Computed values

AsOYZn [P4/nmm]
functional: NEVPT2
energy of Co²⁺'s ⁴T1(F) band: 0.835 eV
energy of Co²⁺'s ⁴T1(P) band: 2.27 eV

L12 GeNi<sub>3</sub>
functional: DFT (r2SCAN)
formation energy: -0.24 eV/atom
experimental value: formation enthalpy = -117 kJ/mol, or -0.303 eV/atom

ilmenite-type zinc metatitanate
functional: DFT (r2SCAN)
formation energy: -2.66 eV/atom
experimental value: formation enthalpy = -309.1 kcal/mol (298 K)

BiNa<sub>2</sub>Sn [P4/mmm]
functional: r²SCAN+rVV10
shear modulus: 19 GPa
Young's modulus: 48 GPa

BaGdO<sub>3</sub> [R-3c], (01-12) slab
functional: DFT (r2SCAN)
surface energy: 0.63 J/m2

CuB4O7 [Cmcm]
functional: r²SCAN+U
volume: 7.5 Å³/atom

LiSbSe2 [Pnma]
functional: hybrid DFT (HSE06)
calculated band gap: 1.88 eV

Ni<sub>5</sub>Pt<sub>2</sub> [C2/m], (31-1) slab
functional: DFT (r2SCAN)
remark: on (31−1), with the saddle 0.20 eV below the gas
barrier to splitting gaseous H2 in r2SCAN: 0 eV

chalcopyrite MgP<sub>2</sub>Sn
functional: a fit to the RPA's screening (on r²SCAN's bands)
inverse range of the screening: 1.17 Å⁻¹

monoclinic thulium carbodiimide
functional: hybrid DFT (HSE06)
remark: 4f levels left out
calculated least direct gap: 3.84 eV
calculated band gap with spin-orbit coupling: 3.58 eV

K3Mg2F7 [I4/mmm]
functional: DFT (r2SCAN)
density: 2.99 g/cm³
energy above competing phases: 0 meV/atom
cohesive energy: 4.48 eV/atom

Ti2Ta3B6 [Cmmm], (131) surface
functional: DFT (r2SCAN)
surface energy: 3.24 J/m2